Simulation summary

[rev-vdW-DF2] the reaction RhF6* → RhF5* + F* on Rh(111) precovered with 11.9 Al per nm², 1.01 nm² cell (remark: this method missed its lab check on clean surfaces' barriers; it may split as it lands; the search may have missed a lower arrangement of the layer; further bonds break past the saddle): intrinsic activation energy of the surface step, from the adsorbed reactant = 0.03 eV
[r2SCAN on r2SCAN+rVV10 geometries] vitreous Y2Si2O7, one H2O molecule, diffusion bottleneck in a single cell, its center 1.05 Å from the closest atom of the guest-free glass, closest contact d(H–O) = 1.55 Å (remark: not checked against measurements; a learned potential made the glass; bonds of the glass change; for the intact gas, which may also react with the glass; what the saddle joins is unconfirmed; the barrier is only a lower bound for its path; a lower path may be missing): overall permeation barrier along the optimal minimum-energy path (MEP) through the glass, referenced to the isolated gas species = 1.48 eV, energy barrier for diffusion along the easiest path through the glass (highest point minus lowest-energy site) = 2.34 eV
[r2SCAN on r2SCAN+rVV10 geometries] clean Cu(111) surface, surface Cu atom (bonded to 9 Cu, and to F of the adsorbate; level with the adsorbate-free surface's top heavy atom; one of 5 alike) beside intact adsorbed SnF4, surface concentration Γ = 1.14 nm⁻² (remark: partly dissociated, with a bond stretched by over 18%): Bader atomic charge q(Cu) in the electronic ground state = 0.17 e, QTAIM charge of Cu in the presence of the core hole, including the hole's charge = 0.66 e, spread of the Cu 2p3/2 initial-state shifts across like atoms (highest minus lowest) = 0.19 eV
[r2SCAN+rVV10] tetragonal ZrO2:Ba,W (P42/nmc, 3.12% Ba and 3.12% W relative to all cations), zero stress, one Zr30BaWO64 special quasirandom structure (SQS): mass density = 6.171 g cm⁻³, effective frequency of the polar phonons = 204 1/cm
[PBEsol ΔSCF on r2SCAN+rVV10 geometries] hydroxylated α-Al2O3(0001) slab carrying 15.3 bridging OH groups per square nanometer of surface, Al atom (bonded to 3 H and N, and to O of the surface) of intact adsorbed AlH3(NMe3), surface concentration Γ = 0.73 nm⁻² (remark: not checked against measurements): core-level Al 2p3/2 binding-energy shift (relative to Al bonded to 3 H and N in gaseous AlH3(NMe3)) = -1.12 eV
[harmonic transition-state theory on r2SCAN+rVV10//rev-vdW-DF2] reaction Cu(C2H5)* → Cu* + C2H5* on Al/Cu-terminated η2-CuAl(001) (axes b < c < a) (remark: the same calculation in rev-vdW-DF2 missed its lab check on barriers): 200 °C forward rate constant, log10(k/s⁻¹) = 4.6, 300 °C forward rate constant, log10(k/s⁻¹) = 6.0, 400 °C forward rate constant, log10(k/s⁻¹) = 7.0, base-10 logarithm of the per-site reverse rate constant in s⁻¹ at 300 °C and unit coverages = 8.4
[HSE06-D3(BJ)//r2SCAN+rVV10] SnF4 bulk in I4/mmm, etch reaction SnF4(s) + Hdmae(g) → SnF3(dmae)(g) + HF(g) (dmae = 2-dimethylaminoethoxide) (remark: only r2SCAN+rVV10 has a lab check's verdict): overall reaction energy, normalised to the number of atoms removed = 0.95 eV
[r2SCAN+rVV10//rev-vdW-DF2] Si-terminated HfSi(210) (lattice constants b < c < a) with adsorbed CH3OH (remark: the same calculation in rev-vdW-DF2 missed its lab check on binding energies): free energy of adsorption with harmonic vibrational contributions at 200 °C and 10 Pa = -0.09 eV, free energy of adsorption with harmonic vibrational contributions at 300 °C and 10 Pa = 0.14 eV, free energy of adsorption with harmonic vibrational contributions at 400 °C and 10 Pa = 0.38 eV
[DD-PBE0 on HSE06 geometries] wurtzite ZnO in P63mc, Ag on Zn's site next to Ga on Zn's site, charge +1, spin 1/2, about C1 symmetry, nucleus: Zn with 4 O at 1.96 to 1.99 Å, 3.07 Å from the atom with the most spin (remark: the isotropic part lacks core polarization): a_iso(⁶⁷Zn) = -5.59 MHz, b(⁶⁷Zn) (hyperfine convention A∥ = a + 2b) = 0.81 MHz
[TASK on r2SCAN geometries] wurtzite CdSe (P6₃mc) containing 1.1×10²¹ cm⁻³ of Al on the Cd site (6.25% substitution), periodically repeated neutral impurity, at the pure host's r2SCAN+rVV10 lattice constants, SOC not included (remark: not checked against measurements): cell volume times rms matrix element of the dopant potential between conduction states separated by 0.45 Å⁻¹ and lying 0.98 eV from the band edge = 96 eV Å³
[r2SCAN ΔSCF on r2SCAN+rVV10 geometries] clean (-111)-oriented monoclinic HfO2 surface, S atom (in ClOS; bonded to O and Cl, and to O of the surface) of reacted SOCl2 (split into ClOS (on Hf and O) and Cl (on Hf)), surface concentration Γ = 0.76 nm⁻² (remark: not checked against measurements; other products may be lower; less sure, as electrons probably drifted into a level that the hole pulls down): ΔEb(S 2p3/2) relative to the S site with bonds to O and 2 Cl in an isolated SOCl2 molecule = -1.78 eV, final-state component of the S 2p3/2 core-level shift (CLS) vs. S bonded to O and 2 Cl in gas-phase SOCl2 = -2.02 eV
[binary-encounter-Bethe (BEB) theory on G0W0 levels//ωB97X-D3(BJ)] gaseous Rh(PF3)3, name: tris(trifluorophosphine)rhodium (remark: not checked against measurements): Maxwellian electron-impact ionization rate coefficient at Te = 2 eV = 5.3e-16 m³/s, Maxwellian electron-impact ionization rate coefficient at Te = 3 eV = 3.7e-15 m³/s, Maxwellian electron-impact ionization rate coefficient at Te = 5 eV = 2.3e-14 m³/s, Maxwellian electron-impact ionization rate coefficient at Te = 10 eV = 1.3e-13 m³/s
[r2SCAN+rVV10] clean rutile GeO2(110) surface, etch step *OH + *OH → *O + H2O(g) (H2O forming from OH and a neighbouring OH; once the site has reacted with 2 HF), 1.07 nm² surface cell (remark: sensitive to the slab's thickness): O-H distance at the transition state (a bond that the reaction forms) = 1.27 Å, oxygen–hydrogen separation in the transition state for the bond that breaks = 1.23 angstrom, O-Ge bond length at the saddle point, shorter of two broken bonds = 1.94 angstrom, O···Ge distance in the TS, longer of the two bonds that break = 2.83 angstrom, transition-state imaginary frequency ν‡ (lower limit) = 1374 1/cm
[DD-r2SCAN] diamond-cubic Ge, vacancy adjacent to the vacancy, spin-polarized, total moment 1 μB at charge state -1 and 2 μB at charge state -2 (remark: the spin is unsure; a lower electronic state was found; less sure for a partly filled level; depends on the cell's size; from an extrapolated curve; such barriers missed their lab check, and real ones can be far lower): classical barrier for electron capture at charge state -1 (configuration-coordinate diagram) = 2.11 eV
[DD-r2SCAN] zircon-type HfSiO4, tin substituting for hafnium, spin-polarized, total moment 1 μB at charge state -1 and 0 μB at charge state -2 (remark: one charge is never the lowest (negative U); such values missed their lab check): vertical transition energy for radiative electron capture, initial charge state -1 = 1.27 eV, vertical optical transition energy for electron ionization at q = -2 = 4.04 eV, vertical photoluminescence energy for hole capture at charge -2 = 4.55 eV, vertical optical transition energy for hole ionization at q = -1 = 7.31 eV
[DFT-r2SCAN] interstitial Cl in amorphous In-Ga-Zn oxide (In:Ga:Zn = 1:3:6), mean over sites (remark: a learned potential made the glass; not checked against measurements; a lower hop is often missed; one hop doesn't show how mobile it is): minimum migration barrier for a single Cl hop in the -1 charge state = 1.35 eV
[HSE06 on r2SCAN geometries] excess La atom in non-crystalline In2O3, charge q = +3, EF − E_VBM = Eg/2, mean of the per-cell minimum-energy sites (remark: not checked against measurements; a learned potential made the glass): solution energy (atomic La reference) = -12.93 eV
[LAK on r2SCAN geometries] amorphous-phase Ga2O3, O atom (bonded to 3 Ga at 1.84 to 2.01 Å), defect-free, melt-quenched sample 7 (remark: such values missed their lab check; a learned potential made the glass): ¹⁷O QCC (C_Q) = 6.34 MHz
[ωB97X-D3(BJ)] saddle point for the gas-phase TiF2I2 + HF → TiF3I + HI protonolysis reaction, along the singlet reaction coordinate: magnitude of the imaginary vibrational frequency = 768 1/cm, Σq_Hirshfeld (atoms of reactant 1) = 0.05 e
[r2SCAN+rVV10] amorphous Si40C44H60 (SiC:H, [H] = 42 at.%), reaction Si-C + H2S → Si-SH + H-C of one molecule with one Si-C bond, at one 1.86 Å bond picked as typical, with the attacked Si bonded to 1 H and 3 C, and the leaving C to 4 Si at angles of 95°, 104° and 109° to the bond, before the molecule comes (remark: the glass is a bond-switching model): Bader charge on the attacked Si atom = 2.76 e, Bader charge of the leaving carbon = -2.66 e
[DFT-HSE06] monoclinic ZrO2, silver substituting for zirconium, charge +2, spin 1/2, about C1 symmetry, nucleus: O with 3 Zr at 2.17 to 2.24 Å, with the most spin (remark: a lower, rearranged state exists): PAW-sphere p spin population of the atom = 0.658 electrons
[r2SCAN on HSE06 geometries] diamond cubic Si in Fd-3m, Au on Si's site next to interstitial Na, charge +1, spin 1/2, about Cs symmetry, nucleus: Si with 4 Si at 2.35 to 2.44 Å and 1 Na at 2.79 Å, 4.55 Å from the atom with the most spin, mean of 2 alike (remark: the ground state is unsure): spin density integrated over the atom's Voronoi cell = 0.021 electrons
[DFT-r2SCAN] amorphous In-Ga-O with In:Ga = 2:1, O atom (bonded to 4 In; 3.51 Å from the defect) at an O vacancy holding one H (charge -1; as H on metal; the missing O was bonded to 2 In and 2 Ga; nearest metals In at 1.9 Å, Ga at 2.1 Å, In at 2.2 Å, Ga at 2.3 Å and Ga at 3.4 Å) (remark: not checked against measurements; a learned potential made the glass; it may ionize in a larger cell; metals trap two of the electrons, and in HSE06 such forms are almost never as stable as charge +1; includes a lasting rearrangement of the glass; without the cell's charged background, about 0.2 eV higher per unit of positive charge; with the core hole its sign may differ): initial-state O 1s core-level binding energy shift relative to the O average in the defect-free film = -0.38 eV, change in the atom's initial-state O 1s binding energy on introducing the defect = 0.00 eV
[RPBE] rhodium adatom on zirconium (0001) (remark: the same calculation in r2SCAN+rVV10 missed its lab check on metal adatoms; the adatom is metastable, as it's lower once it enters or rearranges the surface; the program warned about an electronic state; the slab's magnetism may be an artefact): Ead, free-atom reference (negative for exothermic adsorption) = -6.152 eV